1. orthorhombic CePt (110) surface (Cmcm, orthorhombic), 7.2 Å thick: DFT-PBEsol work function Φ 2.39 eV
2. OsTe2, (010) film, about 13 Å thick, with S for the outermost Te: hybrid DFT (HSE06) (remark: doubtful: this k-mesh is coarse for a metal) work function Φ 4.77 eV
3. Bi2O2BrI, neutral missing Bi atom (site 1 of 2) in a sheet, 24-site supercell: DFT-PBEsol (remark: doubtful) work function Φ 7.25 eV
4. cubic VMnAl2 (110) surface (F-43m, cubic), 16.6 Å thick: HLE16 (remark: doubtful) work function Φ 5.01 eV
5. CrRh2, (010) slab, t_film ≈ 14 Å, surface ∥ parent {10-10}_hex, Ir replacing the outermost Rh: WC work function Φ 5.55 eV
6. Ti2ZnAl3, (100) slab, ~8 Å thick, indexed on the ordered crystal's axes, outermost Al replaced by Sn: DFT-PBEsol work function Φ 4.46 eV
7. NbW2 (P-3m1), (10-10) surface, 3.9 Å film: DFT-PBEsol work function Φ 4.45 eV
8. tetragonal Nb5Mo4 (101) surface (I4/mmm, tetragonal), 12.1 Å thick: DFT (r2SCAN) work function Φ 3.76 eV